First-principles data

Q: What does HSE06 (relaxed in HSE06) give for hydrogen interstitial (H_i) in amorphous SnO2 (averaged across sites, E_F at the CBM, relative to half the H2 energy) (remark: a learned potential made the glass; not checked against measurements; some of its traps are shallow in r2SCAN, and may ionise in a larger cell)?
A: The ΔE_f (charge -1) is 0.14 eV.

Task: estimate the PBEsol on r2SCAN+rVV10 geometries result for a substrate-free ZrO2 film 6 cation layers thick, cut parallel to the (101) plane of the tetragonal P42/nmc crystal (indexed on a 3.6 × 3.6 × 5.2 Å cell, bare, doped with 1 Nb for Zr and 1 N for O per 45 Å² cell, dopants in the middle layers) (remark: not checked against measurements).
Answer: solution energy of Nb taking up monoclinic NbON and giving off monoclinic ZrO2 0.618 eV per Nb and absolute value of the change in the vacuum potential jump on dopant incorporation 0.06 eV

Task: estimate the r2SCAN ΔSCF on r2SCAN+rVV10 geometries result for a surface O atom (bonded to H and Hf, and to Al of the adsorbate; level with the adsorbate-free surface's top heavy atom) beside the adsorbed product of the step O-H* + AlCl3 → O-AlCl2* + HCl on a-HfO2 (6.7 OH/nm²) (0.84 nm⁻² coverage) (remark: its lab check passed, but had no case like this; one small patch, and a learned potential made the glass; the product may have lower forms).
Answer: E_B(O 1s) (adsorbate-free surface E_vac = 0, calibrated to one experimental line) 537.38 eV, O 1s relative binding energy (substrate line set to zero) 3.03 eV, O 1s BE shift from the substrate line (initial-state part only) 1.41 eV and O 1s core-level shift from the substrate line (final-state part only) 1.62 eV

Task: estimate the r2SCAN+rVV10 result for O/4H-SiC(11-20) at 7.5 O per nm², starting from the bare surface (cell area 1.07 nm²) (remark: a rebuilt layer, which a real surface needn't reach; this method missed its lab check on level shifts).
Answer: shift of the vacuum level from the unmodified surface, relative to the potential deep in the slab 0.49 eV

Task: estimate the rev-vdW-DF2//r2SCAN+rVV10 result for the etch step (*Ge)(*Si)GeF2 + HF(g) → (*Ge)GeF3 + *SiH (HF breaking the Ge-Si back bond; once the site has reacted with 1 F2) on fluorine-passivated Si0.5Ge0.5(100)-2×1 surface with a single F bonded to every dimer atom (the Ge whose 2.40 Å bond is severed, initially bonded to F (1.72, 1.78 Å), Si (2.40 Å) and Ge (2.43 Å), simulation cell of 1.22 nm²) (remark: not checked against measurements; one random arrangement of the alloy).
Answer: adsorption energy E_ads before reaction (negative = exothermic) -0.46 eV and E(product) − E(separated reactants) -0.17 eV

Q: What does ωB97M-V/SMD//B3LYP-D4 give for the Ta–O bond-breaking reaction of the Ta2O5 model cluster TaO(OH)2-OTaO(OH)2 with AcOH in water (3 additional explicit H₂O, etchant at 1 mol L⁻¹, path starting with binding of the new group at the metal center) (remark: this method missed its lab check; includes the metal's uptake of water; the metal may hold too few waters; forms with a further bridge, which can be much lower, were left out)?
A: The electronic energy of INT3 with respect to the isolated reactants, target bond still intact and a new group other than water coordinated to the metal is -129.1 kJ mol⁻¹, the electronic energy of TS4 (Ta–O bond cleavage) relative to the separated reactants is -120.0 kJ mol⁻¹ and the electronic energy of the post-reaction complex with respect to the separated reactants is -136.6 kJ mol⁻¹.

Q: What does r2SCAN on HSE06 geometries give for hafnium-site yttrium paired with oxygen-site fluorine in hafnium zirconate (Pc, No. 7) (polar orthorhombic phase, Hf and Zr in alternate (001) planes, charge +1, spin 1/2, on the O site with 2 Hf and 1 Zr at a mean 2.11 Å, about C1 symmetry, nucleus: O with 2 Zr at 2.12 to 2.17 Å, 1 O at 2.35 Å and 1 Y at 2.35 Å, with the most spin) (remark: a lower, rearranged state exists)?
A: The ¹⁷O C_Q is -8.99 MHz and the ∫(ρ↑ − ρ↓) dV over the atom's Voronoi cell is 0.552 electrons.

Task: estimate the DFT-r2SCAN result for PdSi (Pnma) (MnP-type structure, axes b < a < c, in tension along [100], other stresses relaxed).
Answer: ΔV/V_0 at 1% tensile strain 0.3 %, ΔV/V_0 at 2.5% tensile strain 0.7 %, ΔV/V_0 at 5% tensile strain 1.1 %, ΔV/V_0 at 7.5% tensile strain 1.6 %, ΔV/V_0 at 10% tensile strain 1.8 % and ΔV/V_0 at 12.5% tensile strain 2.1 %

Q: What does harmonic transition-state theory on rev-vdW-DF2 give for the reaction SiH3CH3* → SiH2CH3* + H* on Co/Si-terminated CoSi(100) precovered with 1.9 (EtCp) per nm² (1.56 nm² cell) (remark: this method missed its lab check on clean surfaces' barriers)?
A: The log10 of the backward rate constant in site⁻¹ s⁻¹ at 300 °C and unit coverages is 8.9 and the common logarithm of the reaction probability per surface collision from the gas phase at 300 °C, layer blocking not included is 0.0.

Task: estimate the r2SCAN molecular dynamics result for the recoil ejection of In from the surface of bare bixbyite In2O3(111) (individual trajectory of indium recoiling perpendicularly outward from 0.87 Å below the slab's highest atom, initial kinetic energy 15.89 eV, 5 In–O bonds to the surface, 0 K, 1.78 nm² cell).
Answer: out-of-plane kinetic energy of the indium atom at 10.04 fs 14.96 eV, out-of-plane kinetic energy of the indium atom at 21.08 fs 13.14 eV, out-of-plane kinetic energy of the indium atom at 33.02 fs 10.79 eV, out-of-plane kinetic energy of the indium atom at 44.04 fs 8.71 eV, out-of-plane kinetic energy of the indium atom at 58.98 fs 6.67 eV and out-of-plane kinetic energy of the indium atom at 72.82 fs 5.79 eV

Q: What does ωB97M-V//ωB97X-D3(BJ) give for the gas-phase dissociative electron attachment e⁻ + MoCl5(OSiMe3) → MoCl5 + OSiMe3⁻ (remark: not checked against measurements; far from the other functionals)?
A: The thermodynamic energy threshold E_thr at 0 K is -0.59 eV.

Task: estimate the DFT-r2SCAN result for ZrAl3 (I4/mmm) (D023 structure, in shear on (010) along [100], other stresses relaxed).
Answer: shear force per unit deformed area at 1.4% shear strain 1.56 GPa, shear force per unit deformed area at 3.5% shear strain 3.87 GPa, shear force per unit deformed area at 7% shear strain 7.59 GPa, shear force per unit deformed area at 10.5% shear strain 10.8 GPa, shear force per unit deformed area at 14% shear strain 13.6 GPa and shear force per unit deformed area at 17.5% shear strain 15.7 GPa

Task: estimate the harmonic transition-state theory on optB88-vdW//rev-vdW-DF2 result for Ir(CH2CHCH2)(CO)2* → Ir(CH2CHCH2)(CO)* + CO* on Ir(100) (remark: the same calculation in rev-vdW-DF2 missed its lab check on barriers).
Answer: log₁₀ of the forward rate constant k_f (s⁻¹) at 200 °C 12.3, log₁₀ of the forward rate constant k_f (s⁻¹) at 300 °C 12.4, log₁₀ of the forward rate constant k_f (s⁻¹) at 400 °C 12.5 and log10 of the backward rate constant in site⁻¹ s⁻¹ at 300 °C and unit coverages 7.9

Task: estimate the rev-vdW-DF2 result for Al(N(CH3)2)3 adsorbed on Al-terminated θ-CuAl2(001) precovered with 2.2 hfac per nm² (1.83 nm² cell, hfac: hexafluoroacetylacetonate) (remark: this method missed its lab check on clean surfaces; the surface itself rearranges; the layer rearranges into a higher form than its reference, and a lower one may exist; the layer has a lower arrangement that the search missed; the search may have missed a lower arrangement of the layer; it binds differently on the clean surface).
Answer: shift in adsorption energy vs. the clean surface (positive if weaker) 1.36 eV

Task: estimate the r2SCAN-D4//rev-vdW-DF2 result for solid Pb(C14H23)2 (C14H23 has SMILES CC(C)c1cc(C(C)C)c(C(C)C)[cH-]1) (molecular solid, P-1, 1 f.u. per primitive cell) (remark: the same calculation in rev-vdW-DF2 missed its lab check on differences between like compounds; melting and decomposition are ignored; this method overstates metal-organics' vapor pressures, on average over tenfold; a very soft mode may overstate the entropy and pressure).
Answer: common logarithm of the equilibrium vapor pressure in Pa at 25 °C -2.4, common logarithm of the equilibrium vapor pressure in Pa at 125 °C 3.3, common logarithm of the equilibrium vapor pressure in Pa at 175 °C 5.2, common logarithm of the equilibrium vapor pressure in Pa at 225 °C 6.7 and T_subl at p_sat = 1 Torr 372 K

Q: What does optB88-vdW//rev-vdW-DF2 give for H2O(a) + I(a) → HI(a) + OH(a) on Mo5Si3(110) (Si-terminated) (remark: the same calculation in rev-vdW-DF2 missed its lab check)?
A: The activation barrier with respect to the separately adsorbed reactants is 1.08 eV.

Task: estimate the PBEsol ΔSCF on HSE06 geometries result for a Si atom (bonded to 1 H at 1.53 Å, 1 O at 1.64 Å and 2 Si at 2.35 to 2.38 Å; 2.2 Å from the defect's centre; 1.0 Å into the Si from the interface) at a regular Si-Si bond with added F (charge 0; spin moment 1 μB; 0.9 Å into the Si from the interface) in a stack of Si4O5N2-covered Si(001) (remark: atoms' shifts narrowly missed their lab check; one small model of the interface; a bond of the stack has broken; the frozen core made Si's shifts 12% too large in test molecules).
Answer: Si 2p binding energy shift due to initial-state effects, relative to the line averaged over the silicon interior before the defect is introduced 0.60 eV and core-hole relaxation contribution to the Si 2p photoelectron binding-energy shift, with zero at the mean line inside the defect-free silicon 0.32 eV

Task: estimate the r2SCAN+rVV10 result for SiMe3(NMe2) adsorbed on fluorinated hexagonal La2O3(0001), with 15.0 F per nm² (associative (non-dissociative) adsorption at 0.83 nm⁻²) (remark: not checked against measurements; one of several forms of this termination; the surface is metastable, as it has a lower form).
Answer: E_ads (negative for stable adsorption) -1.19 eV

Task: estimate the DFT-r2SCAN result for interstitial S in TaN (P-62m) (S takes a site of N and pushes that atom out, under 1 bar each of H2S and H2, if no compound forms) (remark: not checked against measurements; the small cell strains the interstitial, raising its energy).
Answer: log₁₀ solubility of S (S/host atomic ratio) at 100 °C -65.5, log₁₀ solubility of S (S/host atomic ratio) at 400 °C -37.5 and log₁₀ solubility of S (S/host atomic ratio) at 800 °C -24.4

Task: estimate the DFT-r2SCAN result for an O atom (bonded to 4 In at 2.15 to 2.20 Å) in amorphous In-Ga oxide (In:Ga = 3:1) (defect-free, quenched sample 8) (remark: such values missed their lab check; a learned potential made the glass).
Answer: nuclear quadrupole coupling constant C_Q of ¹⁷O 1.22 MHz and quadrupolar asymmetry parameter η_Q 0.38

Task: estimate the rev-vdW-DF2 result for the band of the O-H stretch of weakly hydrogen-bonded OH bonded to two Al (the highest in wavenumber of 3 such; 2 modes per cell) at the reacting site after the step Ru(dmbd)(CO)3 → Ru(dmbd)(CO)2* + CO (dmbd = 2,3-dimethylbutadiene) on (0001)-oriented α-Al2O3 with a hydroxylated surface (15.3 bridging OH sites/nm²) (simulation cell of 1.4 nm²) (remark: such values missed their lab check in r2SCAN+rVV10; the product may have lower forms).
Answer: intensity-weighted average harmonic wavenumber 3728 cm^-1

Task: estimate the ωB97M-V//ωB97X-D3(BJ) result for the vapor-phase conversion of CuI and Al(C2H5)3 into Cu(C2H5) and Al(C2H5)2I by exchange of ligands (remark: not checked against measurements).
Answer: H(products) − H(reactants) at 298 K 25.5 kJ mol⁻¹, Δ_rG(100 °C, 1 bar) 20.6 kJ mol⁻¹, Δ_rG(200 °C, 1 bar) 18.9 kJ mol⁻¹, Δ_rG(300 °C, 1 bar) 17.2 kJ mol⁻¹ and Δ_rG(400 °C, 1 bar) 15.5 kJ mol⁻¹

Task: estimate the ωB97M-V/C-PCM//B3LYP-D4 result for the aqueous reaction H2O2 + Ti(OH)(OSiH3)3 → Ti(OH)(OOH)(OSiH3)2 + SiH3(OH) (undissociated molecules at 1 mol/L in pure water, no explicit solvent) (remark: checked against only a few measurements).
Answer: ΔG_rxn at 25 °C 14.9 kJ mol⁻¹

Q: What does ωB97M-V//PBE0-D3(BJ) give for the gas-phase reaction WEtCl5 → WCl5 + Et (remark: spin-orbit coupling is treated only roughly)?
A: The reaction Gibbs energy, Δ_rG, at T = 298 K and p = 1 bar is 20 kJ mol⁻¹ and the reaction Gibbs energy, Δ_rG, at T = 500 K and p = 1 bar is -18 kJ mol⁻¹.